First-principles data

Q: What does LAK on r²SCAN geometries give for an O atom (bonded to 2 In and 1 Ga at 1.85 to 2.24 Å) in amorphous In-Ga-Zn oxide (In:Ga:Zn = 2:1:1) (defect-free, quenched sample 6) (remark: such values missed their lab check; a learned potential made the glass)?
A: The electric quadrupole coupling constant C_Q of the O-17 nucleus is 3.52 MHz.

Q: What does harmonic transition-state theory on r²SCAN+rVV10//rev-vdW-DF2 give for the surface dissociation step CH2OH* + * → CHOH* + H* on Co/Si-terminated CoSi2(110) (remark: the same calculation in rev-vdW-DF2 missed its lab check on barriers)?
A: The log10 k_f(200 °C) in s⁻¹ is 7.5, the log10 k_f(300 °C) in s⁻¹ is 8.5, the log10 k_f(400 °C) in s⁻¹ is 9.3 and the base-10 logarithm of the per-site reverse rate constant in s⁻¹ at 300 °C and unit coverages is 9.0.

Q: What does transition-state theory on r²SCAN+rVV10 (no better than guessing on published processes) give for the initial uptake of SiCl4 with no inhibitor on clean p(2×2)-reconstructed Si(100) surface with asymmetric dimers compared with amorphous Al2O3 bearing 7.2 OH groups per nm² (at 10 Pa precursor) (remark: this method missed its lab check on sticking probabilities; first steps on ideal surfaces, not a film's selectivity; one patch of a glass that a learned potential made; the slab has a lower form; this approach missed its lab check on selectivity; uptake on Al2O3 may be too high; uptake on bare Si may be too low)?
A: The log₁₀ of the uptake rate on bare Si relative to that on Al2O3 (T = 400 °C) is -3.3, the log₁₀ of the uptake rate on bare Si relative to that on Al2O3 (T = 500 °C) is -2.9 and the log₁₀ of the uptake rate on bare Si relative to that on Al2O3 (T = 600 °C) is -2.5.

Q: What does r²SCAN-D4/SMD//B3LYP-D4 with no outer waters give for the aqueous conversion of [CeO(H2O)6]²⁺ (pentagonal bipyramidal, singlet) to [CeO(H2O)7]²⁺ (dodecahedral, singlet) (reaction balanced with liquid water) (remark: not checked against measurements)?
A: The standard Gibbs free energy change at 25 °C is -2.7 kJ/mol.

Q: What does r²SCAN+rVV10//rev-vdW-DF2 give for OOH(ads) → O2(ads) + H(ads) on the Rh(111) surface (remark: not checked against measurements; a bond is so stretched that an adsorbate may be little more than its pieces; the slab's lower magnetic state isn't used)?
A: The ΔE_r (each adsorbed species calculated separately) is -0.60 eV.

Q: What does DFT-PBEsol give for Co in P63/mmc, No. 194 ([2-1-10] tensile test at a constant confining pressure of 4 GPa, other stresses relaxed, stress and strain measured from the hydrostatically compressed state)?
A: The strain enthalpy at 1% tensile strain is 1.0 meV per atom, the strain enthalpy at 2.5% tensile strain is 6.0 meV per atom, the strain enthalpy at 5% tensile strain is 21.1 meV per atom, the strain enthalpy at 6.2% tensile strain is 30.8 meV per atom, the strain enthalpy at 7.5% tensile strain is 41.4 meV per atom and the strain enthalpy at 8.4% tensile strain is 48.7 meV per atom.

Q: What does r²SCAN+rVV10//rev-vdW-DF2 give for the C6H6 adlayer on the Si/Ti-terminated C54-TiSi2(131) surface (a < b < c) (simulation cell of 1.11 nm² in the surface plane) (remark: not checked against measurements)?
A: The average chemisorption or physisorption energy per adsorbate at 0.9 per nm², negative if bound is -1.47 eV, the average chemisorption or physisorption energy per adsorbate at 1.8 per nm², negative if bound is -1.17 eV and the average chemisorption or physisorption energy per adsorbate at 2.7 per nm², negative if bound is -1.03 eV.

Task: estimate the r²SCAN+rVV10//rev-vdW-DF2 result for the reaction Ti(N(CH3)2)2(NH2)* + H* → Ti(N(CH3)2)(NH2)* + HN(CH3)2* on N/Ti-terminated TiN(100) (remark: the same calculation in rev-vdW-DF2 missed its lab check; the saddle is only one stage's, and another may be higher; DFT didn't follow the whole path).
Answer: reaction barrier referenced to the separately adsorbed reactants 1.54 eV

Task: estimate the RPBE//r²SCAN+rVV10 result for the reaction SiMe2(NMe2)2 → SiC6H18N2(H)* (in which the surface's O-H bond parts, with what it took from the surface in brackets; SiMe2(NMe2)2 = bis(dimethylamino)dimethylsilane) on non-crystalline RuO2 skin on Ru(0001) carrying 3.8 OH groups per nm² (native oxide of ruthenium, modelled) (lateral cell area: 1.57 nm²) (remark: not checked against measurements; its electronic state is in doubt; one patch of a glass that a learned potential made).
Answer: reaction energy before product desorption, relative to the separated reactants 0.28 eV

Task: estimate the ωB97M-V/SMD//B3LYP-D4 result for the aqueous cleavage of the Ge-H bond of Ge(SiH3)2F-H (a cluster model of SiGe) by HF2⁻ (3 further explicit waters, etchant at 1 mol/L, direct path with no adduct) (remark: this method missed its lab check; ωB97M-V's barriers for Ge and SiGe are far above those from measured etch rates).
Answer: Δ‡G at 25 °C (greatest increase from the reactants or any preceding local minimum) 115.2 kJ/mol, log10 of the reaction rate per bond in 1/s from the Eyring equation at 25 °C with 1 M etchant -7.4 and common logarithm of the per-bond second-order rate constant k_2 in L mol⁻¹ s⁻¹ (Eyring theory, 25 °C, infinite dilution) -7.4

Task: estimate the B2GP-PLYP-D3(BJ)//ωB97X-D3(BJ) result for the gas-phase ion-pair dissociation e⁻ + CrF2 → CrF⁺ + F⁻ + e⁻ (remark: not checked against measurements).
Answer: thermochemical threshold at 0 K 9.76 eV

Task: estimate the r²SCAN ΔSCF result for an O atom (of a hydroxyl; neighbours Ga at 1.83 Å (which has 4 O), Ga at 2.16 Å (4 O); H at 0.976 Å; 0.98 Å from the defect) at an O vacancy holding two H (charge +2; as one H on metal and a hydroxyl; the missing O was bonded to 3 Ga; nearest metals Ga at 2.0 Å, Ga at 2.2 Å, Ga at 2.6 Å, Ga at 3.2 Å and Ga at 3.4 Å) in amorphous indium gallium oxide with an atomic In:Ga ratio of 1:5 (remark: a learned potential made the glass; without the cell's charged background, about 0.2 eV higher per unit of positive charge).
Answer: E_B(O 1s) − ⟨E_B(O 1s, defect-free film)⟩ 0.77 eV

Task: estimate the PBE0-D3(BJ)//ωB97X-D3(BJ) result for gaseous COS (name: carbonyl sulfide).
Answer: vertical ionization potential 11.25 eV and IP_ad 11.14 eV

Q: What does transition-state theory on optB88-vdW//r²SCAN+rVV10 give for RuO4 adsorbed on a full inhibitor layer of N,N-dimethylaniline (bound by PhNMe2 → C8H10N* + ½ H2; 1.9 per nm²), less one molecule per cell, on clean Ru(0001) surface (lateral cell area: 1.57 nm²) (remark: not checked against measurements; with estimated vibrations)?
A: The Arrhenius parameter E_a of molecular desorption at 250 °C is 4.23 eV, the 150 °C rate constant for desorption as the intact molecule, as log10(k/s⁻¹) is -32.7, the 250 °C rate constant for desorption as the intact molecule, as log10(k/s⁻¹) is -23.0 and the 350 °C rate constant for desorption as the intact molecule, as log10(k/s⁻¹) is -16.5.

Q: What does PBE0-D3(BJ)//ωB97X-D3(BJ) give for gaseous NbO(OH) (name: hydroxooxoniobium) (remark: not checked against measurements; a ground state's spin is unsure)?
A: The adiabatic electron affinity is 1.10 eV and the negative-ion vertical detachment energy is 1.31 eV.

Task: estimate the harmonic transition-state theory on RPBE//rev-vdW-DF2 result for the reaction Al(CH3CH(CH2)CH3)3F* + TiF3* → Al(CH3CH(CH2)CH3)2F* + Ti(CH3CH(CH2)CH3)F3* on Al-terminated γ-TiAl(110) (remark: may include the slab's own magnetism).
Answer: base-10 logarithm of the per-site forward rate constant in s⁻¹ at 200 °C and unit coverages 6.2, base-10 logarithm of the per-site forward rate constant in s⁻¹ at 300 °C and unit coverages 7.2 and base-10 logarithm of the per-site forward rate constant in s⁻¹ at 400 °C and unit coverages 8.0